{"formula": "CuRu₂Zn", "sg": "P4mm, No. 99", "xc": "rev-vdW-DF2", "DOS near E_F (about ±0.2 eV) [states/eV per atom]": 0.511, "average Fermi velocity [10⁵ m/s]": 4.377}
{"formula": "Zr2MoAg", "sg": "P4/mmm", "xc": "mBEEF", "DOS near E_F (about ±0.2 eV) [states/eV per atom]": 0.793, "average Fermi velocity [10⁵ m/s]": 4.018}
{"formula": "AuLaSi", "sg": "Pmmm, No. 47", "case": "lattice parameters set to LaZnSi values", "xc": "PBEsol", "DOS near E_F (about ±0.2 eV) [states/eV per atom]": 0.530, "direction-averaged Drude plasma frequency [eV]": 3.703, "directionally averaged resistivity–mean free path product [10⁻¹⁶ Ω m²]": 18.23}
{"formula": "CNb₂Zn", "sg": "P6₃/mmc, No. 194", "xc": "SCAN+rVV10", "DOS near E_F (about ±0.2 eV) [states/eV per atom]": 0.334}
{"formula": "Cu₂ScY", "sg": "P4/mmm, No. 123", "xc": "HSE06", "DOS near E_F (about ±0.2 eV) [states/eV per atom]": 0.500, "average Fermi velocity [10⁵ m/s]": 5.740, "G_VRH [GPa]": 36.06, "isotropic Young's modulus in the Voigt–Reuss–Hill (VRH) scheme [GPa]": 93.52, "elastic stiffness c11 [GPa]": 118.9, "elastic stiffness c12 [GPa]": 50.22}
{"formula": "CoNiO₂", "sg": "R3̄m, No. 166", "case": "(0001)-plane biaxial strain: +3.6%", "xc": "r²SCAN-L", "DOS near E_F (about ±0.2 eV) [states/eV per atom]": 0.288, "average Fermi velocity [10⁵ m/s]": 3.042, "energy relative to the unstrained structure [meV atom⁻¹]": 22.29, "average in-plane normal stress (+ tensile, − compressive) [GPa]": 10.35}
{"formula": "Zr2SSeTe2", "sg": "P3m1", "case": "at 1 GPa", "xc": "LDA", "DOS near E_F (about ±0.2 eV) [states/eV per atom]": 0.294}
{"formula": "δ-AuSn", "case": "uniaxial strain ∥ [11̄00]: +3%", "xc": "r²SCAN+D3(BJ)", "DOS near E_F (about ±0.2 eV) [states/eV per atom]": 0.326, "average Fermi velocity [10⁵ m/s]": 11.70}
{"formula": "AsB₂In₂N₂Sb", "sg": "Cm, No. 8", "xc": "optB88-vdW", "DOS near E_F (about ±0.2 eV) [states/eV per atom]": 0.109}
{"formula": "CaIrLa", "sg": "I4mm, No. 107", "case": "lattice parameters set to CaLaNi values", "xc": "r2SCAN", "remark": "doubtful", "DOS near E_F (about ±0.2 eV) [states/eV per atom]": 0.620, "average Fermi velocity [10⁵ m/s]": 2.313}
{"formula": "ScSe", "sg": "P-6m2", "xc": "HSE06", "DOS near E_F (about ±0.2 eV) [states/eV per atom]": 1.109, "average Fermi velocity [10⁵ m/s]": 2.977}
{"formula": "NiRuY₂Zn", "sg": "Imm2, No. 44", "case": "(001)-plane biaxial strain: +1%", "xc": "PBEsol", "DOS near E_F (about ±0.2 eV) [states/eV per atom]": 0.692, "energy relative to the unstrained structure [meV atom⁻¹]": 1.953, "average in-plane normal stress (+ tensile, − compressive) [GPa]": 1.534}
{"formula": "NbO₂Sc₆Ta", "sg": "Fm3̄m, No. 225", "xc": "WC", "DOS near E_F (about ±0.2 eV) [states/eV per atom]": 1.258}
{"formula": "Cu₃InPd₂", "sg": "P4/mmm, No. 123", "case": "lattice parameters set to Pd₂AgCu₃ values", "xc": "BEEF-vdW", "DOS near E_F (about ±0.2 eV) [states/eV per atom]": 0.325}
{"formula": "ScPdSi", "sg": "P63/mmc", "case": "on the lattice of LaPdSi", "xc": "r2SCAN", "DOS near E_F (about ±0.2 eV) [states/eV per atom]": 0.804, "direction-averaged Drude plasma frequency [eV]": 4.595, "intraband plasma frequency ω_p (E ∥ ab) [eV]": 5.345, "Drude ħω_p (c-axis component) [eV]": 2.491, "directionally averaged resistivity–mean free path product [10⁻¹⁶ Ω m²]": 13.72, "ρλ figure of merit for basal-plane transport [10⁻¹⁶ Ω m²]": 10.95}
{"formula": "GeNiPdZr", "sg": "F4̄3m, No. 216", "xc": "HSEsol", "DOS near E_F (about ±0.2 eV) [states/eV per atom]": 0.310, "average Fermi velocity [10⁵ m/s]": 5.677}
{"formula": "ordered Sn₀.₅Ge₀.₂Si₀.₃", "sg": "Imm2, No. 44", "case": "-2.4% biaxial strain in (100), no Poisson relaxation", "xc": "r2SCAN", "DOS near E_F (about ±0.2 eV) [states/eV per atom]": 0.082, "energy relative to the unstrained structure [meV atom⁻¹]": 14.68, "average in-plane normal stress (+ tensile, − compressive) [GPa]": -3.731}
{"formula": "BePbPAs", "sg": "I212121", "case": "on the lattice of BeSnPAs", "xc": "LDA", "DOS near E_F (about ±0.2 eV) [states/eV per atom]": 0.039}
{"formula": "Cu₂LaSb₂Zr", "sg": "P3̄m1, No. 164", "case": "lattice parameters set to LaZrPd₂Sb₂ values", "xc": "r²SCAN+SOC", "DOS near E_F (about ±0.2 eV) [states/eV per atom]": 0.483}
{"formula": "Sr2Ni3", "sg": "Immm", "xc": "r2SCAN", "DOS near E_F (about ±0.2 eV) [states/eV per atom]": 0.642, "G_VRH [GPa]": 23.27, "isotropic Young's modulus in the Voigt–Reuss–Hill (VRH) scheme [GPa]": 60.19, "Hill-averaged Poisson ratio": 0.293, "isotropic aggregate V_P [km s⁻¹]": 3.722, "isotropic aggregate V_S [km s⁻¹]": 2.013}
{"formula": "Ca₂CuPd", "sg": "Fm3̄m, No. 225", "xc": "r2SCAN", "DOS near E_F (about ±0.2 eV) [states/eV per atom]": 0.471, "average Fermi velocity [10⁵ m/s]": 6.763, "direction-averaged Drude plasma frequency [eV]": 5.773, "directionally averaged resistivity–mean free path product [10⁻¹⁶ Ω m²]": 12.30}
{"formula": "MgNbPt₂", "sg": "P4/mmm, No. 123", "xc": "r2SCAN", "remark": "doubtful", "DOS near E_F (about ±0.2 eV) [states/eV per atom]": 0.389, "average Fermi velocity [10⁵ m/s]": 6.056}
{"formula": "Hf2Zr3N4", "sg": "P-3m1", "xc": "LDA", "DOS near E_F (about ±0.2 eV) [states/eV per atom]": 0.521}
{"formula": "Hf₂Rh₃Y", "sg": "P4/mmm, No. 123", "xc": "PBEsol", "DOS near E_F (about ±0.2 eV) [states/eV per atom]": 0.794}